Simulation summary

MnBaKCsBr₆ in P3m1, No. 156
functional: DFT-LDA
remark: doubtful: it includes the strain energy of another functional's geometry
enthalpy of mixing ΔH_mix from the P3̄m1 end members Cs₂BaMnBr₆ and K₂BaMnBr₆: 0.911 meV per atom

La₄O₄TeS in Cmmm, No. 65
functional: MVS
remark: doubtful
CBM effective mass: 0.87 m₀